GGA-PBEsol gives ordered Sn₀.₄Si₀.₆C in R3m (+1% biaxial strain parallel to (101̄0)) a c-axis lattice parameter of 40.79 Å, a density of 4.994 g/cm^3, a mean distance to the closest neighbouring atom of 1.937 Å, a shortest Si–neighbor distance in the first coordination shell of 1.859 Å, a maximum distance from Si to its first-shell neighbors of 1.997 Å and a (101̄0) out-of-plane strain of -0.451 %.
PET-OMAD-S (machine-learned potential) gives NbP in I41md a mean atomic volume of 15.6 Å^3/atom.